{"compound": "B10C4Ca3", "space_group": "Amm2, no. 38", "system": "non-spin-polarized", "method": "DFT (r2SCAN)", "ρ [g/cm3]": 2.52, "crystal binding energy relative to isolated atoms [eV/atom]": 6.17, "DOS at the Fermi level [per eV per atom]": 0.08}